DFT results

## RaGa2SiSe6 (P1), neutral Se vacancy (site 2 of 6), 30-atom cell
HSEsol results
calculated largest E_g near the Fermi energy: 2.948 eV
calculated energy gap between occupied and unoccupied states: 2.948 eV

## Ti3CrMn4 (P4/mmm)
r2SCAN meta-GGA results
remark: doubtful
total magnetic moment per atom: 0.41 μB/atom

## ScSbSe2Te (Cm), ultrathin sheet, 2 layers
rVV10 results
remark: doubtful
E_vac − E_CBM: 3.97 eV

## zirconium carbide Zr2C (R-3m), (10-11) face, 11.3 Å film
WC results
workfunction: 3.20 eV

## La2Y3LuO9 (P3m1), neutral La vacancy (site 1 of 2), 45-atom cell
PBE0 results
calculated largest E_g near the Fermi energy: 4.707 eV
calculated energy gap between occupied and unoccupied states: 0.884 eV
cell spin magnetic moment: 3 μ_B
largest single-site spin moment (m_max): 0.621 μ_B

## Si2GeSn (P2/m), (100) surface, 13.3 Å film, hydrogen-capped
HSE06 hybrid DFT results
calculated electronic band gap: 0.68 eV

## intermetallic HfNi3Zn2 (P-3m1), In_Zn center (next to 3 Hf, 8 Ni and 3 Zn), 1 in 12
DFT (PBEsol) results
electronic DOS in a window of about ±0.4 eV centered on the Fermi energy: 0.594 states/eV per atom

## Fr2ZnCdSbAs (Cm)
DFT (PBEsol) results
volume per atom: 35.7 A^3/atom